{"formula": "F/a-HfO2 at 6.7 F atoms nm⁻²", "case": "surface Hf atom (bonded to 3 O, 3 F and H, and to C and Zn of the adsorbate; 2.6 Å below the adsorbate-free surface's top heavy atom) beside intact adsorbed ZnEt2, coverage 0.84 × 10¹⁴ cm⁻²", "xc": "PBEsol ΔSCF on r2SCAN+rVV10 geometries", "remark": "its lab check passed, but had no case like this; one small patch, and a learned potential made the glass; the surface is metastable, as it has a lower form; a bond of the surface opens; less sure for a transition metal in a compound", "Hf 4f7/2 chemical shift referenced to the substrate's own Hf 4f7/2 line [eV]": 0.52}